Q: What does GGA-PBEsol give for CuMoNb2 in P4/mmm?
A: The DOS within ~0.4 eV of EF is 0.749 states/eV per atom.

Q: What does SevenNet-l3i5 (machine-learned potential) give for PdBa2Se in R-3m?
A: The volume per atom is 38.2 Å3/atom.

Q: What does HSE06@PBE give for a neutral sulfur vacancy (V(S)) in ordered K1.5Na0.5SO4 in P-3m1 (28-atom supercell)?
A: The calculated HOMO-LUMO gap is 3.216 eV, the net magnetic moment of the simulation cell (spin only) is 6 μ_B and the largest on-site spin moment is 1.007 μ_B.

Experiment gives bulk BaO (NaCl structure, Fm-3m) a band gap of 3.98 eV (2 K, direct, at X).
Task: estimate the HSE06 result for the (10-10) surface of NiAs-type BaO in P63/mmc (13.0 Å film).
Answer: calculated electronic band gap 1.77 eV

Task: estimate the r²SCAN result for an ultrathin sheet of GeTe.
Answer: IP 4.84 eV

Q: What does r²SCAN give for a neutral Si vacancy in Mn2FeSi in I4/mmm (32-atom cell, from the pure elements) (remark: doubtful: the cell may not be fully relaxed)?
A: The E_f is 3.37 eV.

Q: What does BEEF-vdW give for Zn5Zr2Sc in I4/mmm (remark: doubtful: it includes the strain energy of another functional's geometry)?
A: The E_f is -0.27 eV atom⁻¹.

Task: estimate the SevenNet-0+D3(BJ) (machine-learned potential) result for ordered BaZn0.5Cd0.5OS in Cm.
Answer: E_f -1.80 eV atom⁻¹

Task: estimate the PET-OMat-S (machine-learned potential) result for Ni3CoTi4Si4 in Pm.
Answer: volume per atom 13.1 Å3/atom

Q: What does r²SCAN+D3(BJ)-ATM+SOC give for an Al2GaPdRh2Hf3(010) slab in Amm2 (film thickness 6.2 Å)?
A: The DOS within ~0.2 eV of EF is 0.983 states/eV per atom.

Task: estimate the GGA-PBEsol result for Ru3Ge in P63/mmc.
Answer: Voigt–Reuss–Hill shear modulus 23.27 GPa, modulus of elasticity (Hill average) 67.94 GPa, elastic stiffness c11 316.0 GPa, elastic stiffness c12 290.9 GPa, elastic stiffness c13 209.3 GPa and elastic stiffness c33 469.6 GPa

Q: What does GGA-PBEsol give for a fluorine atom occupying an oxygen lattice site (F(O)) (4-fold site) in güggenite (Cu2MgO3) (site fraction 1/24)?
A: The DOS within ~0.4 eV of EF is 0.377 states/eV per atom.

Q: What does r²SCAN+SOC give for a mercury atom occupying an aluminum lattice site (Hg(Al)) (8-fold site) in Al3Rh2Nb in P4/mmm (site fraction 1/12)?
A: The DOS within ~0.4 eV of EF is 0.351 states/eV per atom.

Q: What does HSE06 give for a neutral oxygen vacancy (V(O)) in Cd2OTe in I-42d (32-atom simulation cell, with respect to the elemental phases) (remark: doubtful: it includes the strain energy of another functional's geometry)?
A: The E_f is 2.81 eV.

Task: estimate the r²SCAN result for Ti4Mo3 in C2/m.
Answer: E_f -0.11 eV atom⁻¹

Q: What does vdW-DF-cx give for PtY5S4 in I4/mmm (remark: doubtful: it includes the strain energy of another functional's geometry)?
A: The E_f is -2.07 eV atom⁻¹.